Formula & Symmetry & Case & Theory & Remark & Result \\
\hline
ordered In$_{0.5}$Ga$_{0.5}$P$_{0.5}$Sb$_{0.5}$ & #160 & $\mathrm{P_{Sb}}^{0}$ center, 28 atoms/cell & r2SCAN+SOC & - & electronic density of states near the Fermi level (within about 0.4 eV) 0.099 states/eV per atom \\
NiCu2 & Fm-3m & (110) surface, 11.3 Å film & DFT-LDA & - & electron work function 5.16 eV \\
GaScO3 & C2/m & (100) surface, 12.7 Å film & GGA-PBE & - & surface energy σ 0.51 J m⁻² \\
ordered Cd$_{0.25}$Hg$_{0.25}$Zn$_{0.5}$S & #156 & $\mathrm{Mn_{Zn}}$ center (site 2 of 2), 1-in-8 replacement & r2SCAN+rVV10 & doubtful: it includes the strain energy of another functional's geometry & energy of substitution -0.33 eV \\